tetragonal AgCo2Cu (I-4m2, no. 119) by GGA-PBEsol => near-Fermi-level density of states (DOS, window half-width ≈ 0.4 eV) 0.828 states/eV per atom, degree of spin polarisation around E_F -54.27 %, highest spin moment of any atom 1.595 μB, total energy with respect to the P4mm-ordered phase 11.72 meV/atom
hexagonal AlAsN5P5 (P-6m2, no. 187) by rev-vdW-DF2 => near-Fermi-level density of states (DOS, window half-width ≈ 0.4 eV) 0.401 states/eV per atom
tetragonal MnPd (P4/mmm, no. 123) by DFT-LDA => near-Fermi-level density of states (DOS, window half-width ≈ 0.4 eV) 0.574 states/eV per atom, highest spin moment of any atom 3.682 μB; vs experimental value: MnPd (CuAuI type, P4/mmm): ordered moment = 4.4 μB (for Mn, 298 K, neutron diffraction)
monoclinic Ag2InSn (P21/m, no. 11) by optB86b-vdW => near-Fermi-level density of states (DOS, window half-width ≈ 0.4 eV) 0.360 states/eV per atom